Simulation summary

Formula; Symmetry; Functional; Result
MnCr2MoO8; Cmmm; r²SCAN+U; "elastic constant C44 128 GPa; elastic constant C55 123 GPa; elastic constant C66 38.1 GPa"
Cu3O2(BO3); P21/c; r2SCAN; "elastic constant C11 61.5 GPa; elastic constant C12 26.2 GPa; elastic constant C13 51.8 GPa; elastic constant C22 129 GPa; elastic constant C23 58.7 GPa; elastic constant C33 294 GPa"